{"compound": "triclinic Na2VMoO6", "space_group": "P1", "system": "transition: Néel", "method": "r2SCAN+U fit to orders, Monte Carlo", "antiferromagnetic ordering temperature T_N by total-energy mapping [K]": 81}